Ge hopping along Si¹⁺-O-Sn(for Si⁴⁺) at a Si(110)/SiO2 interface, model D (across 16: Si-O-Si 140°) was studied in PET-MAD (a learned potential), where its formation energy relative to the atom in crystalline Si equals 3.17 eV and its energy change in the hop equals 0.148 eV.